First-principles data

DFT-LDA predicts that AgSbSn2 in R-3m has a density of states N(E) averaged over approximately EF ± 0.2 eV of 0.425 states/eV per atom and an avg. Fermi velocity vF of 9.572 10⁵ m/s. HSE12 gives a (11-20)-oriented surface of CdIn4P4Se in R3m (6.3 Å thick layer) a calculated Eg (direct) of 1.706 eV. optB86b-vdW predicts that K2Mo3As3 in P-6m2 has a density of states N(E) averaged over approximately EF ± 0.4 eV of 0.544 states/eV per atom. hybrid DFT (HSE06) predicts that a W dopant on a Sc site in N2ScZr in P4/mmm (10% W-doped) has a density of states N(E) averaged over approximately EF ± 0.4 eV of 0.189 states/eV per atom. PET-OMat-S (machine-learned potential) predicts that a neutral La-site vacancy in La2P4PtRh3 in C222 (30-atom supercell, referenced to the pure elements) has an E_f of 4.6 eV. hybrid DFT (HSE06) gives Li4O8SeTe in P2221 (remark: doubtful: it includes the strain energy of another functional's geometry) a ΔE_mix vs. P4122 Li2TeO4 and P4122 Li2SeO4 of 7.412 meV atom⁻¹. rev-vdW-DF2 gives a Zr dopant on a Ta site in Mo5Ta4 in I4/mmm (1-in-12 replacement) (remark: doubtful: it includes the strain energy of another functional's geometry) an energy of substitution of 0.5 eV. DFT (PBEsol) gives a (110)-oriented surface of AuHfIn in I4/mmm (9.5 Å thick layer) a γ_surf of 1.2 J m-2. DFT (PBEsol) gives a (001)-oriented surface of Br4Cl2K2Nb in C2/m (11.8 Å thick layer) a work function Φ of 4.2 eV. TASK predicts that a Cd dopant on an In site (site 1 of 2) in ordered In0.5Ga0.5P0.5As0.5 in P2 (1-in-6 replacement) has a calculated maximum gap around the Fermi energy of 1.349 eV and a calculated E_LUMO − E_HOMO of 0.000 eV. MACE-MPA-0 (machine-learned potential) gives In4Ga3N7 in I-4m2 a formation energy from the elements of -0.2 eV per atom. TPSS gives a (010)-oriented surface of LiNaTe in Pnma (9.1 Å thick layer) a VBM depth below vacuum of 4.6 eV. TASK predicts that neutral antisite Ag on the Mg sublattice in AgMgPd2 in P4/mmm (32-site supercell) has a density of states N(E) averaged over approximately EF ± 0.4 eV of 0.280 states/eV per atom. DFT (r2SCAN) predicts that neutral antisite In on the Rh sublattice in In3La3Rh2 in P31m (24-site supercell) has a mean radial shift ⟨Δr⟩ of the defect's first neighbours (negative if inward) of 0.129 angstrom and a largest displacement magnitude among host-lattice atoms of 0.247 angstrom. MACE-MPA-0+D3(BJ) (machine-learned potential) gives Mo2S2SeTe in Cm a V/N of 20 Å3/atom. optB88-vdW predicts that Ir3V in Pm-3m has a density of states N(E) averaged over approximately EF ± 0.4 eV of 0.678 states/eV per atom. OFR2 gives an In dopant on a Si site (next to 1 Si, 5 Ti and 3 Zr) in Si4Ti3Zr2 in P21/c (1-in-16 replacement) (remark: doubtful: it includes the strain energy of another functional's geometry) an energy of substitution of 2.3 eV. PBEsol+DMFT gives Ba3Ni2RuIr3As6 in F222 a largest lasting magnetic moment of any d shell in the paramagnetic regime of 0.134 μ_B, an instantaneous d-shell moment (maximum over sites) of 1.476 μ_B and a quasi-particle mass in units of the bare band mass of 1.118. HISS predicts that a (100)-cut slab of AsBaFMg (film thickness ~11 Å, plane indexed on the ordered lattice, Sb replacing the outermost As atoms) has a calculated energy band gap of 1.4 eV. DFT (PBEsol) predicts that a neutral Mg vacancy in MgB2C2 in Pnnm (60-atom cell, from the pure elements) has an E_f of 2.8 eV. OFR2 gives a (100)-oriented surface of AlLa2Si in P21/m (11.7 Å thick layer) a density of states N(E) averaged over approximately EF ± 0.2 eV of 1.242 states/eV per atom. vdW-DF2 gives a (11-20)-oriented surface of AsCuGeSe in R3m (3.9 Å thick layer) a VBM depth below vacuum of 5.3 eV. SG4 predicts that a Ge dopant on a Ga site in ordered In0.6Ga0.4As0.6Sb0.4 in F222 (1-in-6 replacement) (remark: doubtful: it includes the strain energy of another functional's geometry) has an energy of substitution of 0.9 eV. DFT-LDA predicts that a (010)-oriented surface of Pb4S4SeSn in Cm (8.4 Å thick layer) has an electron affinity of 3.5 eV.